AlGeS (R$\bar{3}$m) by TASK => calculated difference between the minimum direct gap and the fundamental gap with the TASK functional 0.80 eV
SnTa$_2$MoSe$_3$S$_3$ (P6$_3$) by r2SCAN meta-GGA => E$_f$ -0.9 eV atom⁻¹
Mg8Ni3Mn2O13 (P-1) by r2SCAN+U => net magnetization 0.0 μB per atom
InSiTe$_3$ (R$\bar{3}$) by HSE06+D3 => E$_f$ -0.3 eV atom⁻¹